r2SCAN predicts that the point defect Re_Al in α-Al2O3 (q = +1, spin state 2S = 3) has an on-site force constant of Re along the softest direction of 39.4 eV/Å², a Re self-force constant in the principal direction of intermediate stiffness of 44.9 eV/Å² and an on-site force constant of Re along the stiffest direction of 44.9 eV/Å².